First-principles data

RPBE on r²SCAN+rVV10 geometries predicts that a wurtzite AlN(0001) capacitor with shorted CoSi2(110) electrodes (8 cation planes thick, fluorite-type CoSi2 strained to fit the film, abrupt single-domain model) (remark: not checked against measurements) has an Ez in the film (+z along the out-of-plane polarization) of 6.1 MV/cm.
DFT-r2SCAN predicts that an In atom (bonded to 5 O; 3.47 Å from the defect) at interstitial H (charge -1; as a hydroxyl; nearest metals Zn at 2.4 Å, Zn at 2.4 Å, Ga at 2.6 Å, In at 2.9 Å and In at 3.5 Å) in low-density a-InGaZnO4 model with ρ = 5.24 g·cm⁻³ (remark: such values missed their lab check, which had only other elements; a learned potential made the glass; it may ionize in a larger cell; metals trap two of the electrons, and in HSE06 such forms are almost never as stable as charge +1) has an indium-115 quadrupolar coupling C_Q of -403 MHz and an EFG asymmetry parameter η of 0.50.
r²SCAN+rVV10 gives La-doped wurtzite Al0.67Sc0.33N with La on 16.7% of cation sites ((0001) film at -3% biaxial strain, one quasi-random Al24Sc16La8N48 cell) (remark: this method missed its lab check) a k_t² of 7.6 %.
DFT-r2SCAN gives Bi migration by the vacancy mechanism in 4H-SiC in P63mc (path: the lowest for long-range travel within one plane, on Si's site, paired with a vacancy of Si, charge -2) (remark: a rival form or path lies close; the supercell may bias an open shell's anisotropy; not checked against measurements) an activation energy for migration under hydrostatic strain, volume change -1.5% of 3.311 eV, an activation energy for migration under hydrostatic strain, volume change +1.5% of 2.992 eV, an activation energy for migration under -2% biaxial strain in the (001) plane of 3.032 eV, an activation energy for migration under +2% biaxial strain in the (001) plane of 3.278 eV, a migration energy at -1% strain under uniaxial stress along [100], most favorable orientation of 2.992 eV and a migration energy at +1% strain under uniaxial stress along [100], most favorable orientation of 3.109 eV.
DFT-PBEsol predicts that randomly placed Ni vacancies in NiAl in Pm-3m (11.8 per 100 lattice sites, or 24% of the Ni sites) has an RMS atomic displacement from lattice sites of 0.07 Å and a largest principal strain against the perfect crystal at equal volume (in any cell, uncertain by up to 2 points) of 0.2 %.
r²SCAN+rVV10 predicts that a surface Al atom (bonded to F and 3 O, and to F of the adsorbate; 3.5 Å below the adsorbate-free surface's top heavy atom) beside reacted MoF6 (turned into F6MoO (with O from the slab, on Al)) on non-crystalline Al2O3 carrying 7.2 fluorine atoms per nm² of surface (coverage 0.90 per nm²) (remark: one small patch, and a learned potential made the glass; the surface is metastable, as it has a lower form; other products may be lower) has a bond distance R(Al–F) of 1.77 Å, a minimum Al–O bond length of 1.80 Å, a d_max(Al–O) of 1.83 Å and an Al(surface)-F(adsorbate) bond distance of 1.78 Å.
DD-r²SCAN predicts that Cr incorporated on the Ga sublattice in beta-Ga2O3 in C2/m (on the Ga site with 4 O neighbours at a mean 1.84 Å, net spin 0 μB at charge +3 and 1 μB at charge +2) (remark: the host also self-traps holes; such barriers missed their lab check, and real ones can be far lower) has a classical thermal barrier for hole capture from the 1D configuration-coordinate model, starting charge state +2 of 0.06 eV and a ΔEb for h⁺ capture (Marcus), initial charge state +2 of 0.06 eV.
DFT-PBEsol gives the Al_W substitutional defect at the (112) symmetric [1-10]-tilt grain boundary in C11b WSi2 (one solute atom per 0.82 nm²) (remark: not checked against measurements) a free-surface minus interface segregation energy per solute atom (Rice-Wang, negative = embrittling), with the most stable site on either fracture surface of -1.70 eV.
transition-state theory on optB88-vdW//r²SCAN+rVV10 predicts that (cyclopentadienyl)tris(dimethylamido)hafnium adsorbed on a full inhibitor layer of trimethoxy(propyl)silane (bound by Si(nPr)(OMe)3 → SiC5H13O2* + CH2O* + ½ H2; 2.0 per nm²), less one molecule per cell, on clean W(110) surface (1.48 nm² cell, gas at 10 Pa) (remark: not checked against measurements; the reference layer relaxed to a lower form; with estimated vibrations) has a base-10 logarithm of the equilibrium fractional coverage of the intact adsorbate at 250 °C, without reactions of -3.2.
DFT-r2SCAN gives bcc Mo with interstitial C at its asymmetric 48.9° Σ51 grain boundary (1 -4 0)/(-10 -2 7) (site ranked 37 of 123 from the most stable by a learned potential, 0.81 solute atoms per nm²) (remark: not checked against measurements; the solute changed the boundary's structure) a segregation energy vs. lowest-energy bulk site in Mo (E_seg < 0: bound) of -1.44 eV.
rev-vdW-DF2 predicts that SiH2Cl2/c-TaN(100), clean surface, distorted (coverage 0.65 per nm², intact) (remark: the thin slab distorts; the surface is metastable, as it has a lower form; at best metastable, as a reacted form is lower in r2SCAN+rVV10) has a length of the shortest adsorbate-to-surface Cl-Ta bond of 2.56 Å.
DFT-r2SCAN predicts that Zn incorporated on the Ge sublattice in quartz-type GeO2 (remark: the spin is unsure; this charge state isn't settled) has a μ_Zn in the PAW sphere at defect charge state q = 0 of 0.18 μB.